compound & symmetry & system & method & remark & result \\
\hline
removal of one iodine atom from an isolated IrOI molecule to leave IrO & - & - & B2GP-PLYP-D3(BJ)//ωB97X-D3(BJ) & not checked against measurements; a ground state's spin is unsure & bond dissociation energy at 0 K 2.89 eV \\
BaPd2As2 & I4/mmm & r2SCAN structure & LAK + Boltzmann transport with a constant mean free path & the same calculation in r2SCAN missed its lab check; a component's sign depends on the scattering that is assumed; so anisotropic that a polycrystal's value can lie far from the mean & ordinary weak-field Hall coefficient at 295 K (negative if electron-like) (field along a) 0.123 ×10⁻¹⁰ m³/C; ordinary weak-field Hall coefficient at 295 K (negative if electron-like) (field along c) 1.30 ×10⁻¹⁰ m³/C; ordinary weak-field Hall coefficient at 295 K (negative if electron-like) (averaged over directions) 0.514 ×10⁻¹⁰ m³/C \\
wurtzite Al0.67Sc0.33N with B on 8.33% of the cation sites & - & (0001) film at -2% biaxial strain, one quasi-random Al28Sc16B4N48 cell, uniform polarization reversal through the layered hexagonal structure & r2SCAN+rVV10 & - & volume per cation site (at the transition state) 20.25 Å³; c/a ratio (at the transition state) 1.454; calculated band gap (at the transition state) 1.88 eV \\
abstraction reaction AlH(CH3)2 + Cl → AlH(CH2)(CH3) + HCl in the gas phase & - & - & transition-state theory with Eckart tunneling on ωB97M-V//ωB97X-D3(BJ) & in ωB97M-V at 300 °C it's limited by collisions, so only an upper bound; overstated, as the saddle lies below the reactants; the pair may be trapped as a complex & log10 of the rate constant in cm³ molecule⁻¹ s⁻¹ (100 °C, high-pressure limit) -9.3; log10 of the rate constant in cm³ molecule⁻¹ s⁻¹ (200 °C, high-pressure limit) -9.3; log10 of the rate constant in cm³ molecule⁻¹ s⁻¹ (300 °C, high-pressure limit) -9.3; log10 of the rate constant in cm³ molecule⁻¹ s⁻¹ (400 °C, high-pressure limit) -9.4 \\
isolated neutral C–Na diatomic system & - & lowest electronic state found, relative to the separate atoms & scalar-relativistic MP2 & not checked against measurements & interaction energy (1.3 Å apart) 6.693 eV; interaction energy (1.4 Å apart) 4.433 eV; interaction energy (1.5 Å apart) 2.294 eV; interaction energy (1.6 Å apart) 0.737 eV; interaction energy (1.8 Å apart) -1.069 eV; interaction energy (2 Å apart) -1.806 eV \\
Cu & Fm-3m, cubic & Li on Cu's site at the extrinsic stacking fault on (111) & r2SCAN & not checked against measurements & segregation energy (on the site nearest the fault plane, negative if bound) -0.006 eV; segregation energy (on the lowest site near the fault, negative if bound) -0.013 eV \\
gas-phase dissociation GeCl3(SMe) → GeCl2(SMe) + Cl & - & - & PBE0-D3(BJ)//ωB97X-D3(BJ) & not checked against measurements & bond dissociation energy at 0 K 3.72 eV \\
reaction cyclo[CH(Si)CHCHCHCH]* → (Cp)* + Si* on Si-terminated Mo3Si(110) & - & - & optB88-vdW//rev-vdW-DF2 & the same calculation in rev-vdW-DF2 missed its lab check & activation barrier from the adsorbed reactant 0.32 eV \\
SiO2 in the amorphous state & - & reaction Si-O + H2S → Si-SH + H-O of one molecule with one Si-O bond, at one 1.61 Å bond picked as typical, with the attacked Si bonded to 4 O, and the leaving O to 2 Si at an angle of 158° to the bond, at the transition state & r2SCAN+rVV10 & a learned potential made the glass & imaginary wavenumber with the rest of the glass held still 118 cm-1; distance from the attacked Si to the leaving O 1.92 Å; distance from the attacked Si to the molecule's S 2.34 Å; distance from the molecule's S to the transferred H 1.87 Å; distance from the leaving O to the transferred H 1.04 Å \\
gaseous InMe(OEt)⁻ & - & singlet, anion of: ethoxo(methyl)indium & ωB97X-D3(BJ) & - & In-C distance (center to ligand) 2.294 Å; In-O distance 2.134 Å; C-In-O angle 96 degrees \\
tetragonal PbTiO3 & - & Ta interstitial defect (Ta_i) & HSE06 & a lower state may be missing; spin-orbit coupling matters here, and is left out; a less sure level; less sure for a partly filled d or f shell; an unsure finite-size correction; the host's gap is unsure; the guest may have taken a host atom's site; this method missed its lab check & transition level above valence band (+5/+4) 1.84 eV; transition level below conduction band (+5/+4) 1.30 eV \\
AlH2(CH2CHCH2) adsorbed on IrAl(110) exposing both Al and Ir atoms & - & - & rev-vdW-DF2 & this method missed its lab check; a bond is so stretched that an adsorbate may be little more than its pieces & adsorption energy (negative if bound) -3.72 eV; formation energy (against Al(s), CH4(g) and H2(g)) 0.37 eV \\